First-principles data

Compound  Symmetry  Theory  Mean distance from the Si site to its 3 nearest neighbours [Å]
SiH3F  P21/c  HSE06+D3  1.474